Crystal & Case & Functional & Remark & Result \\
\hline
acetylacetone (enol) adsorbed on fluorinated rutile TiO2(110), with 5.2 terminal F and 5.2 bridging F per nm² & coverage 0.87 per nm², intact & r2SCAN+rVV10 & the gap nearly closes, so it's sensitive to the cell and method; the surface is metastable, as it has a lower form & minimum non-bonding separation of adsorbate C from surface F 2.87 Å \\
CH4 adsorbed on fluorinated rutile SnO2(110), with 4.7 terminal F and 4.7 bridging F per nm² & coverage 0.78 per nm², intact & r2SCAN+rVV10 & - & minimum non-bonding separation of adsorbate C from surface F 3.06 Å; largest adsorption-induced change in C-H bond length 0.003 Å \\
CHF₃ adsorbed on F-terminated Si(100)-(2×1) with one F per dimer atom & non-dissociative adsorption, θ = 0.85 nm⁻² & r2SCAN+rVV10 & - & minimum non-bonding separation of adsorbate C from surface F 2.91 Å; largest adsorption-induced change in C-F bond length 0.027 Å; largest adsorption-induced change in C-H bond length -0.003 Å \\